Computed values

Calculations on ordered ZnSn0.5Ge0.5N2 in No. 31 with HSE06 with spin-orbit coupling where it matters, over all directions yield an average electron effective mass of 0.18 m0.
Calculations on a (100) slab of ZnZr8N4 (zinc zirconium nitride) in No. 87 with PBEsol yield an E_surf of 1.83 J/m2.
With r2SCAN, we obtain for Ra4SrHf5O15 (radium strontium hafnium oxide) in No. 166 a D_calc of 9.53 g/cm3, an energy relative to competing phases of 11 meV atom⁻¹ and a cohesive energy of 6.86 eV per atom.
With r2SCAN, we obtain for a (301) slab of TiTa2B2 (titanium tantalum boride) in No. 127 a work function of 4.05 eV.
With r2SCAN, we obtain for a (001)-oriented intermetallic Sc2Au surface in No. 62 an E_surf of 1.51 J/m2.
Calculations on O vacancy in wolframite InTaO4 in P2/c with the study of a defect (r2SCAN, against HSE06's band edges) yield a formation energy of V_O at midgap in the O-poor limit of 0.92 eV.
Calculations on a (110)-oriented 3C-silicon carbide surface in No. 216 (slab: large) with the study of adsorption in HSE06+D4 (starting from r2SCAN's structures) yield an E_ads(O) from HSE06+D4 of 0.89 eV, an E_ads(S) from HSE06+D4 of -1.40 eV and a HSE06-D4 adsorption energy of O relative to that of S of 2.291 eV.
Calculations on a (211)-oriented Sr4As2S surface in No. 122 with r2SCAN yield an E_surf of 0.69 J/m2.
With r2SCAN, we obtain for Sr3Ag2Ge3 (strontium silver germanide) in No. 63 a net spin moment of 0.00 μB per atom.
Calculations on intermetallic ScMnPt2 in No. 47 with r2SCAN yield a largest atomic magnetic moment of 4.18 Bohr magnetons, a Js of 0.00 T, a modulus of the electron spin polarization P(EF) of 0.00 % and an energy of the lowest non-ferromagnetic order relative to the ferromagnetic state of -7 meV per magnetic atom.
Calculations on MoCo2B4 in Immm with r2SCAN yield a formation energy from the elements of -0.34 eV per atom.
With r2SCAN+rVV10, we obtain for Hg3Cd8RuSe12 (mercury cadmium ruthenium selenide) in No. 1 a shear modulus G of 14 GPa and a Young's modulus (Y) of 37 GPa.
Calculations on Cs2PbO2 in P-1 with r2SCAN+rVV10 yield a net spin moment of 0.00 μB per atom.
With r2SCAN, we obtain for intermetallic NdNi2Al5 in No. 71 a square root of the Fermi-surface average of v_F² of 7.15 10⁵ m/s, a Drude plasma frequency for E ∥ a of 5.26 eV, an unscreened plasma frequency along b of 4.55 eV and a c-axis plasma energy ħω_p of 5.07 eV.
Calculations on La17YSc6O36 (lanthanum yttrium scandium oxide) in No. 1 with HSE06 yield a net spin moment of 0.00 μB per atom.
Calculations on a Co interstitial in intermetallic TaRh4Zn3 in No. 123 with r2SCAN yield a Co–host binding energy for a single guest atom of -4.84 eV, an excess volume of the cell with one added Co atom over the pristine cell of 19.6 Å³ and a M_tot(host cell + one Co atom) − M_tot(host cell) of 2.18 Bohr magnetons.